DFT results

With DFT-PBEsol, we obtain for the hafnium zirconium tungsten carbide Hf4ZrW3C8 (#8) (+2.4% biaxial strain parallel to (001)) a lattice constant a of 21.33 Å, a length of lattice vector b of 3.262 Å, a cell parameter along the c axis of 5.464 Å, a density of 12.76 g/cm³, a mean nearest-neighbour (NN) spacing of 2.230 Å and a minimum distance from W to its nearest neighbors of 2.152 Å.
Calculations on the lithium osmium oxide LiOsO3 (#167) (-3% biaxial strain parallel to (0001)) with RPBE yield a DOS within ~0.2 eV of EF of 0.574 states/eV per atom.
Calculations on Fe2Co3Ni3 intermetallic (#115) ((001) biaxial strain, ε∥ = -3%, ε⊥ = 0) with DFT-PBE yield a mean nearest-neighbour (NN) spacing of 2.441 Å, a minimum distance from Ni to its nearest neighbors of 2.441 Å and a distance from nickel to the furthest atom in its first coordination sphere of 2.463 Å.
Calculations on GeN2OSi (#8) (+1% biaxial strain parallel to (001)) with CHGNet 0.3.0+D3(BJ) (machine-learned potential) yield an E(ε) − E(0) of 1.225 meV per atom and an average in-plane stress (σxx + σyy)/2 (tensile > 0) of 1.546 GPa.
Calculations on the hafnium cobalt nickel silicide HfCoNiSi2 (#119) (-2.4% biaxial strain parallel to (001)) with PET-OMat-S (machine-learned potential) yield an E(ε) − E(0) of 11.94 meV per atom and an average in-plane stress (σxx + σyy)/2 (tensile > 0) of -6.207 GPa.
Calculations on WS3 (Pm-3m) with GFN1-xTB (tight binding) yield an average volume per atom of 25.4 Å^3/atom.
Calculations on SnGe (F-43m) with PBEsol+SOC (remark: doubtful) yield a DOS within ~0.2 eV of EF of 0.067 states/eV per atom.
Calculations on BaSnTe2 (R-3m) with DFT-PBEsol yield a lowest zone-center optical phonon frequency (negative if imaginary) of 53.88 cm^-1.